1. Zr2Fe2GeSi (Pmn21): r2SCAN meta-GGA theoretical density 6.92 g/cc, E_hull (compound itself excluded from the hull) 1 meV atom⁻¹, crystal binding energy relative to isolated atoms 5.54 eV per atom, electronic density of states at the Fermi level N(E_F) 0.28 per eV per atom
2. perovskite potassium magnesium fluoride: r2SCAN meta-GGA net spin moment 0.00 Bohr magnetons per atom
3. C3Hf4N (R-3m), (01-18) slab: the study of adsorption in HSE06 (starting from r2SCAN's structures) H adsorption energy (HSE06) -0.35 eV
4. AlGa2S4 (R-3m), (0001) slab: band alignment in G0W0 (on r2SCAN's bands) G0W0 ionization potential 8.62 eV, EA (G0W0, most stable surface) 5.56 eV
5. MgPo4Zn3 (P-43m): r2SCAN+rVV10 atomic volume 32.4 Å³/atom
6. AlMnPt2 (P4/mmm): r2SCAN meta-GGA theoretical density 13.52 g/cc, crystal binding energy relative to isolated atoms 5.46 eV per atom, electronic density of states at the Fermi level N(E_F) 0.181 per eV per atom
7. O13Ti5W (P2/m), (001) slab: the study of adsorption in HSE06 (starting from r2SCAN's structures) ΔE_ads(H2O) at the HSE06 level -0.52 eV
8. Ga3Mo2S7 (P-6): r2SCAN meta-GGA atomic volume 21.8 Å³/atom